Computed values

With PBEsol, we obtain for Br substituting for Se in PtSeTe in P3m1 (1 in 9) an a of 3.915 angstrom, a c of 5.017 angstrom, a mean dopant–neighbour distance over the 3 closest atoms of 2.720 angstrom and a change in average atomic volume of 1.418 %.

Calculations on the (11-20) surface of wurtzite InP in P63mc (6.3 Å film) with HSE06@PBE yield an E_vac − E_CBM of 3.98 eV. In experiments on InP (F-43m), the electron affinity is 4.35 eV.